Computed values

We ran DFT-r2SCAN on monoclinic Ag4F3S [P2/c, no. 13] and found that its V/N is 15.2 Å^3/atom. We ran DFT-r2SCAN on monoclinic La8Co2Pd3 intermetallic [C2/m, no. 12] and found that its V/N is 30.7 Å^3/atom. We ran DFT-r2SCAN on monoclinic Mg4Pt2In3 intermetallic [C2/m, no. 12] and found that its V/N is 20.0 Å^3/atom. When monoclinic potassium yttrium scandium oxide (K3Y2ScO6) [C2/m, no. 12] is calculated with DFT-r2SCAN, the V/N is 15.2 Å^3/atom. We ran DFT-r2SCAN on Ca3PtAu2 [Cmmm] and found that its V/N is 22.6 Å^3/atom. We ran DFT-r2SCAN on Ba6IrAu2 [Pnnm] and found that its V/N is 46.9 Å^3/atom. When quaternary Heusler MnCoNiSn [F-43m] is calculated with DFT-r2SCAN, the V/N is 13.8 Å^3/atom. We ran r²SCAN+rVV10 on monoclinic magnesium scandium iodide (MgSc2I6) [C2/m, no. 12] and found that its V/N is 33.7 Å^3/atom.